Computed values

At the r2SCAN with HSE06 band edges level, a N dopant on an O site (NO) in rhombohedral Al2SrSb2O7 (R32) (18f lattice site located at -0.0, 0.61, 0.07) shows a number of unpaired spins in charge state +1 of 0.00, a number of unpaired spins in charge state 0 of 1 and a number of unpaired spins in charge state -1 of 0.00.